Computed values

compound, symmetry, method, result
tetragonal EuNi2Si2, I4/mmm, DFT (PBE), magnetization M 0.00 Bohr magnetons per atom
tetragonal EuPt2Al2, I4/mmm, PBEsol with Hubbard-I f levels, theoretical Eg in the Hubbard-I limit (zero or 4f-level-limited) 0.0 eV